DFT results

Within PBE0-D3(BJ)//ωB97X-D3(BJ), the gas-phase ligand exchange In(CH3)3 + SiH2Cl2 → InH(CH3)2 + SiHCl2CH3 (remark: not checked against measurements) is found to have an enthalpy of activation at 298 K (singlet pathway, from separated reactants) of 64.3 kJ/mol.

Within r2SCAN-D4//ωB97X-D3(BJ), the metathesis reaction MoCl5(g) + SiH3N(CH3)2(g) → Mo(N(CH3)2)Cl4(g) + SiH3Cl(g) (remark: not checked against measurements) is found to have an enthalpy of activation at 298 K (doublet pathway, from separated reactants) of 6.2 kJ/mol.

Within PBE0-D3(BJ)//ωB97X-D3(BJ), the formation of MoH(NH2)I4 from MoI4 and NH3 by gas-phase oxidative addition (remark: the same calculation in ωB97M-V missed its lab check on activation energies) is found to have an enthalpy of activation at 298 K (triplet pathway, from separated reactants) of 169.9 kJ/mol.

the gas-phase reaction Si(NEtMe)4 → SiH(NEtMe)3 + MeN=CHMe was studied in ωB97M-V//PBE0-D3(BJ) (remark: not checked against measurements), where its ΔH‡ (298 K), one step equals 319.8 kJ/mol, its Gibbs free energy of activation at 298 K and 1 bar (one step) equals 323 kJ/mol, its Gibbs free energy of activation at 500 K and 1 bar (one step) equals 324 kJ/mol and its Gibbs free energy of activation at 700 K and 1 bar (one step) equals 325 kJ/mol.

Within ωB97M-V//PBE0-D3(BJ), the gas-phase reaction V(NEtMe)4 + NH3 → V(NH2)(NEtMe)3 + HNEtMe (remark: not checked against measurements; the barrier from the reactants' complex may be much higher) is found to have a single-step enthalpy of the transition state relative to separated reactants at 298 K of 65.5 kJ/mol, a single-step activation free energy from separated reactants at 298 K and 1 bar of 122 kJ/mol, a single-step activation free energy from separated reactants at 500 K and 1 bar of 158 kJ/mol and a single-step activation free energy from separated reactants at 700 K and 1 bar of 192 kJ/mol.

Within r2SCAN-D4//PBE0-D3(BJ), the gas-phase reaction AlMe2(OiPr) + H2O → AlMe2(OH) + iPrOH (remark: not checked against measurements; the saddle lies below the separated products; the reactants first form a complex; the barrier from the reactants' complex may be much higher) is found to have a single-step enthalpy of the transition state relative to separated reactants at 298 K of -69.4 kJ/mol.

Within ωB97M-V//PBE0-D3(BJ), the gas-phase reaction ZnI2 + HF → ZnFI + HI (remark: not checked against measurements; the saddle lies below the separated products; the barrier from the reactants' complex may be much higher) is found to have a single-step enthalpy of the transition state relative to separated reactants at 298 K of 61.5 kJ/mol, a single-step activation free energy from separated reactants at 298 K and 1 bar of 95 kJ/mol, a single-step activation free energy from separated reactants at 500 K and 1 bar of 118 kJ/mol and a single-step activation free energy from separated reactants at 700 K and 1 bar of 140 kJ/mol.

Within r2SCAN-D4//PBE0-D3(BJ), the gas-phase reaction Si(OMe)3(O2CH) → SiH(OMe)3 + CO2 (remark: not checked against measurements) is found to have a ΔH‡ (298 K), one step of 204.7 kJ/mol.

the gas-phase reaction Hf(OMe)4 → HfH(OMe)3 + HCHO was studied in ωB97M-V//PBE0-D3(BJ) (remark: not checked against measurements; the saddle lies below the separated products), where its ΔH‡ (298 K), one step equals 225.1 kJ/mol, its Gibbs free energy of activation at 298 K and 1 bar (one step) equals 222 kJ/mol, its Gibbs free energy of activation at 500 K and 1 bar (one step) equals 218 kJ/mol and its Gibbs free energy of activation at 700 K and 1 bar (one step) equals 213 kJ/mol.

Within PW6B95-D3(BJ)//ωB97X-D3(BJ), the gas-phase proton-transfer reaction BBr3 + HCl → BBr2Cl + HBr (remark: the same calculation in ωB97M-V missed its lab check on activation energies) is found to have an enthalpy of activation at 298 K (singlet pathway, from separated reactants) of 79.8 kJ/mol.

the gas-phase reaction Al(CH2CHCH2)I2 → AlI + CH2CHCH2I was studied in ωB97M-V//PBE0-D3(BJ) (remark: this method missed its lab check on main-group barriers; the saddle lies below the separated products; a bond opens before this saddle, over an unknown barrier), where its enthalpy of activation at 298 K for a single step equals 244.3 kJ/mol.

the gas-phase ligand exchange MoH2Cp2 + BCl3 → MoHCp2Cl + BHCl2 was studied in PBE0-D3(BJ)//ωB97X-D3(BJ) (remark: not checked against measurements), where its enthalpy of activation at 298 K (singlet pathway, from separated reactants) equals 31.6 kJ/mol.

the gas-phase reaction ZnHI → Zn + HI was studied in ωB97M-V//PBE0-D3(BJ) (remark: not checked against measurements; spin-contaminated), where its ΔH‡ (298 K), one step equals 271.8 kJ/mol, its Gibbs free energy of activation at 298 K and 1 bar (one step) equals 266 kJ/mol, its Gibbs free energy of activation at 500 K and 1 bar (one step) equals 263 kJ/mol and its Gibbs free energy of activation at 700 K and 1 bar (one step) equals 260 kJ/mol.

the gas-phase reaction Si(CH3)3(N(CH3)2) + Si(OH)(OSiH3)3 → Si(OH)(CH3)3 + Si(OSiH3)3(N(CH3)2) (second reactant: a molecular model of a lone silanol; surface modeled: silica) was studied in r2SCAN-D4//ωB97X-D3(BJ) (remark: not checked against measurements; part of the path wasn't followed, so the barrier may be higher), where its enthalpy of activation at 298 K (singlet pathway, from separated reactants) equals 68.4 kJ/mol.

the gas-phase addition reaction Ru[C(CH2)3](CO)2 + CH3OH → RuH(CH3O)[C(CH2)3](CO)2 (tmm: trimethylenemethane) was studied in PW6B95-D3(BJ)//ωB97X-D3(BJ) (remark: the same calculation in ωB97M-V missed its lab check on activation energies), where its enthalpy of activation at 298 K (singlet pathway, from separated reactants) equals 99.9 kJ/mol.

the gas-phase reaction HfCl3(OMe) → HfHCl3 + HCHO was studied in r2SCAN-D4//PBE0-D3(BJ) (remark: not checked against measurements; the saddle lies below the separated products), where its ΔH‡ (298 K), one step equals 256.4 kJ/mol.

Within ωB97M(2)//ωB97M-V, the gas-phase reaction MoBr4 + H2 → MoHBr3 + HBr (remark: not checked against measurements; oxidative addition wasn't searched) is found to have a single-step enthalpy of the transition state relative to separated reactants at 298 K of 125.5 kJ/mol.

the metathesis reaction WOCl4 + Si2H6 → WH(O)Cl3 + SiH3SiH2Cl in the gas phase was studied in PW6B95-D3(BJ)//ωB97X-D3(BJ) (remark: not checked against measurements; part of the path wasn't followed, so the barrier may be higher), where its enthalpy of activation at 298 K (singlet pathway, from separated reactants) equals 67.0 kJ/mol.

Within PW6B95-D3(BJ)//ωB97X-D3(BJ), the gas-phase protolysis Ir(MeCp)(cod) + HCOOH → Ir(HCOO)(cod) + MeCpH (MeCpH: 1-methylcyclopentadiene, cod: 1,5-cyclooctadiene) (remark: the same calculation in ωB97M-V missed its lab check on activation energies; part of the path wasn't followed, so the barrier may be higher) is found to have an enthalpy of activation at 298 K (singlet pathway, from separated reactants) of 111.9 kJ/mol.

Within PBE0-D3(BJ), the gas-phase reaction Te(NHtBu)2 → Te(NH2)(NHtBu) + Me2C=CH2 (remark: not checked against measurements) is found to have a ΔH‡ (298 K), one step of 254.0 kJ/mol and a single-step entropy of the transition state relative to the reactants at 298 K and 1 bar of 3 J/(mol K).

Within r2SCAN-D4//ωB97X-D3(BJ), the gas-phase ligand exchange Pt(CH3)2(cod) + BH3 → PtH(CH3)(cod) + BH2CH3 (cod: 1,5-cyclooctadiene) (remark: not checked against measurements) is found to have an enthalpy of activation at 298 K (singlet pathway, from separated reactants) of -19.6 kJ/mol.

the gas-phase reaction Al(vinyl)3 → AlH(vinyl)2 + C2H2 was studied in ωB97M-V//PBE0-D3(BJ) (remark: not checked against measurements), where its ΔH‡ (298 K), one step equals 197.9 kJ/mol, its Gibbs free energy of activation at 298 K and 1 bar (one step) equals 196 kJ/mol, its Gibbs free energy of activation at 500 K and 1 bar (one step) equals 193 kJ/mol and its Gibbs free energy of activation at 700 K and 1 bar (one step) equals 190 kJ/mol.

the gas-phase protolysis In(CH3)3 + CH3OH → In(CH3O)(CH3)2 + CH4 was studied in ωB97M-V//ωB97X-D3(BJ) (remark: this method missed its lab check on activation energies), where its enthalpy of activation at 298 K (singlet pathway, from separated reactants) equals 32.1 kJ/mol.

Within ωB97M-V//ωB97X-D3(BJ) (ωB97X-V for some structures), the gas-phase addition WOCl4 + CH3OH → W(CH3O)(OH)Cl4 (remark: not checked against measurements) is found to have an enthalpy of activation at 298 K (singlet pathway, from separated reactants) of 65.7 kJ/mol.

the gas-phase reaction InH2(OH) → InH + H2O was studied in ωB97M-V//PBE0-D3(BJ) (remark: not checked against measurements), where its ΔH‡ (298 K), one step equals 193.9 kJ/mol, its Gibbs free energy of activation at 298 K and 1 bar (one step) equals 192 kJ/mol, its Gibbs free energy of activation at 500 K and 1 bar (one step) equals 190 kJ/mol and its Gibbs free energy of activation at 700 K and 1 bar (one step) equals 189 kJ/mol.

Within ωB97M-V//PBE0-D3(BJ), the gas-phase reaction MgCp2 + NH3 → MgCp(NH2) + CpH (remark: not checked against measurements; the saddle lies below the separated products; the barrier from the reactants' complex may be much higher) is found to have a single-step enthalpy of the transition state relative to separated reactants at 298 K of 80.0 kJ/mol, a single-step activation free energy from separated reactants at 298 K and 1 bar of 118 kJ/mol, a single-step activation free energy from separated reactants at 500 K and 1 bar of 144 kJ/mol and a single-step activation free energy from separated reactants at 700 K and 1 bar of 171 kJ/mol.

Within ωB97M(2)//PBE0-D3(BJ), the gas-phase reaction TeH(iPr) → TeH2 + propene (remark: not checked against measurements) is found to have a ΔH‡ (298 K), one step of 221.2 kJ/mol.

the bimolecular gas-phase O-transfer step from Pt(CH3)2 + N2O to PtO(CH3)2 + N2 was studied in PW6B95-D3(BJ)//ωB97X-D3(BJ) (remark: the same calculation in ωB97M-V missed its lab check on activation energies), where its enthalpy of activation at 298 K (singlet pathway, from separated reactants) equals 107.6 kJ/mol.

Within ωB97M-V//ωB97X-D3(BJ), the metathesis reaction Ir(CH2CHCH2)(CO)3 + AlH3 → IrH(CO)3 + AlH2(CH2CHCH2) in the gas phase (remark: not checked against measurements) is found to have an enthalpy of activation at 298 K (singlet pathway, from separated reactants) of 7.5 kJ/mol.

Within rev-vdW-DF2//PBE0-D3(BJ), the gas-phase reaction SiH3OH → SiHOH + H2 (remark: the same calculation in ωB97M-V missed its lab check on main-group barriers) is found to have an enthalpy of activation at 298 K for a single step of 235.6 kJ/mol.

the gas-phase reaction RuO3 → RuO + O2 was studied in ωB97M-V//PBE0-D3(BJ) (remark: this method missed its lab check on main-group barriers; the saddle lies below the separated products; unsure, as CCSD(T) disagrees; spin-contaminated; the products need a change of spin), where its enthalpy of activation at 298 K for a single step equals 283.7 kJ/mol.

the gas-phase reaction SiHMe(OEt)2 + HF → SiHF(OEt)2 + CH4 was studied in ωB97M-V//PBE0-D3(BJ) (remark: not checked against measurements; the barrier from the reactants' complex may be much higher), where its single-step enthalpy of the transition state relative to separated reactants at 298 K equals 125.2 kJ/mol, its single-step activation free energy from separated reactants at 298 K and 1 bar equals 174 kJ/mol, its single-step activation free energy from separated reactants at 500 K and 1 bar equals 207 kJ/mol and its single-step activation free energy from separated reactants at 700 K and 1 bar equals 240 kJ/mol.